Within RPBE, Co impurity at the hcp Ru (10-13)[1-210] symmetric tilt GB (GB solute coverage = 1.5 atoms nm⁻²) (remark: the same calculation in r2SCAN missed its lab check) is found to have a min. E<sub>seg</sub>, E(most stable segregation site) − E(most stable site in bulk Ru) of -0.26 eV.